Simulation summary

Within r2SCAN, O in dilute solid solution in USmN2 (#166) is found to have a heat of solution of O on N's site of -6.01 eV, a heat of solution of O on N's site at saturation of -0.21 eV and a change of volume by one atom of O on N's site of -2.2 Å³.
Within r2SCAN, O in dilute solid solution in Ta2TiMgN4 (#164) is found to have a heat of solution of O on N's site of -5.04 eV, a heat of solution of O on N's site at saturation of 0.57 eV and a change of volume by one atom of O on N's site of -0.6 Å³.
Within r2SCAN, O in dilute solid solution in Ti5N6 (#12) is found to have a heat of solution of O on N's site of -2.65 eV, a heat of solution of O on N's site at saturation of 0.35 eV and a change of volume by one atom of O on N's site of 0.4 Å³.
O in dilute solid solution in TaSc4N4 (#156) was studied in r2SCAN, where its heat of solution of O on N's site equals -6.87 eV, its heat of solution of O on N's site at saturation equals 0.13 eV and its change of volume by one atom of O on N's site equals -1.0 Å³.
Within r2SCAN, O in dilute solid solution in Hf2Lu3N4 (#166) is found to have a heat of solution of O on N's site of -6.84 eV, a heat of solution of O on N's site at saturation of -0.19 eV and a change of volume by one atom of O on N's site of -1.4 Å³.
Within r2SCAN, a dilute O solute in Tb6Zr6N11 (R-3m) is found to have a heat of solution of O on N's site of -6.61 eV, a heat of solution of O on N's site at saturation of 0.19 eV and a change of volume by one atom of O on N's site of -1.7 Å³.
Within r2SCAN, O in dilute solid solution in Sc4SiN3 (#194) is found to have a heat of solution of O on N's site of -6.21 eV, a heat of solution of O on N's site at saturation of 0.39 eV and a change of volume by one atom of O on N's site of -1.8 Å³.
O in dilute solid solution in ZrScN2 (#166) was studied in r2SCAN, where its heat of solution of O on N's site equals -5.55 eV, its heat of solution of O on N's site at saturation equals 0.36 eV and its change of volume by one atom of O on N's site equals -0.3 Å³.